Computed values

At the PET-MAD-S 1.6 (machine-learned potential) level, Mg3Sr3Ca5Ba in Cmm2, #35 shows a transverse speed of sound in a polycrystal of 2.058 km/s and an elastic Debye temperature of 195.4 K.
According to r2SCAN meta-GGA, Pt3BaB2 in P6/mmm, #191 has a volume of 15 Å³ per atom.
At the RPA@r2SCAN level, NbHf2As in P4/mmm, #123 shows a formation energy of -0.5 eV per atom.
According to SCAN+rVV10, WMoS6 in C2/m, #12 has a density of states within about 0.4 eV of the Fermi level of 0.557 states/eV per atom.
According to r2SCAN meta-GGA, Pd2Ni2GeSi in P4mm has a lowest optical phonon at the zone centre (negative if imaginary) of 113.1 cm⁻¹.
At the GLLB-SC level, Sr4SbPBr2 in I-4m2, #119 shows an electron effective mass of 0.44 electron masses.
At the rVV10 level, GaInS3 in Cmc21, #36 shows a volume of 23 Å³ per atom.
At the DFT (PBEsol) level, Zn3SiGe2P6 in C2, #5 shows a volume of 19 Å³ per atom.
According to HSE06+D3(BJ), VWS3Se in P3m1, #156 has a bulk modulus of 66 GPa.
According to r2SCAN meta-GGA, SnGaCa4 in P4/mmm, #123 (remark: doubtful) has a resistivity from phonons at 300 K (in the basal plane) of 64.97 μΩ cm, a resistivity from phonons at 300 K (along c) of 462.2 μΩ cm, an electron-phonon coupling constant λ of 0.288 and an electrons' mean free path at 300 K of 3.634 nm.
At the optB86b-vdW level, CoSr2O2Cl2 in I4/mmm, #139 (remark: doubtful: it includes the strain energy of another functional's geometry) shows a formation energy of -2.3 eV per atom.
At the DFT (PBEsol) level, Ga4NAs2Sb in I-42m, #121 shows a shear modulus (Hill average) of 46.11 GPa, a Young's modulus (Hill average) of 116.3 GPa, an elastic constant C11 of 124.8 GPa, an elastic constant C12 of 58.49 GPa and an elastic constant C13 of 61.47 GPa.
Experimentally, MnB (Pnma) has a band gap of 0 eV (a metal, no gap). At the HSE06 hybrid DFT level, FeB-type MnB shows a computed band gap of 0.0 eV.
According to DFT-LDA, SnIn2Cu3Au3Pd3 in P-1, #2 has a density of states within about 0.4 eV of the Fermi level of 0.373 states/eV per atom.
According to r2SCAN meta-GGA, InTiY2N in P4/mmm, #123 (constrained to the Y2HfInN lattice) has a resistivity times mean free path, ρλ (mean over directions) of 36.52 10⁻¹⁶ Ω m², a resistivity times mean free path, ρλ (in the basal plane) of 43.92 10⁻¹⁶ Ω m² and a resistivity times mean free path, ρλ (along c) of 27.32 10⁻¹⁶ Ω m².
When unstrained SiC (phase not stated, 6-layer polytype) is measured, the static permittivity is 9.7 (given for both 3C and 6H polytypes). According to DFT (PBEsol), 33R-SiC in R3m (-1% biaxial strain in the (11-20) plane) has a static dielectric constant of 11.
At the PET-OMat-S (machine-learned potential) level, Zn2Pb4SeTe5 in P3m1, #156 shows a volume of 32 Å³ per atom.
According to MACE-MPA-0 (machine-learned potential), In2GaZnAu4Ba2 in C222, #21 ((001)-plane biaxial strain: +2%) has a lowest optical phonon at the zone centre (negative if imaginary) of 23.10 cm⁻¹.
According to PET-MAD-S 1.6 (machine-learned potential), PbGe2Si5 in Cm, #8 has a formation energy of 0.1 eV per atom.
At the PET-OMAD-S (machine-learned potential) level, TaScO4 in I-4m2, #119 shows a shear modulus (Hill average) of 53.53 GPa, a Young's modulus (Hill average) of 145.5 GPa, an elastic constant C11 of 384.2 GPa, an elastic constant C12 of 95.67 GPa, an elastic constant C13 of 120.9 GPa and an elastic constant C33 of 186.3 GPa.
At the rVV10 level, InPbTe in R-3m shows a density of states within about 0.2 eV of the Fermi level of 0.244 states/eV per atom, a shear modulus (Hill average) of 7.84 GPa, a Young's modulus (Hill average) of 21.20 GPa, an elastic constant C11 of 32.86 GPa, an elastic constant C12 of 17.36 GPa and an elastic constant C13 of 19.31 GPa.
According to DFT (PBEsol), AlPtY in P-62m, #189 has a lowest optical phonon at the zone centre (negative if imaginary) of 83.13 cm⁻¹, a resistivity from phonons at 300 K (in the basal plane) of 77.61 μΩ cm, a resistivity from phonons at 300 K (along c) of 24.46 μΩ cm, an electron-phonon coupling constant λ of 0.510 and an electrons' mean free path at 300 K of 3.851 nm.
At the SevenNet-l3i5 (machine-learned potential) level, L12 Ni3Cr in Pm-3m, #221 (+2% uniaxial deformation along [001]) shows a volume of 11 Å³ per atom.
According to DFT (PBEsol), Cd3MgO4 in I4/mmm, #139 has a density of states within about 0.2 eV of the Fermi level of 0.102 states/eV per atom.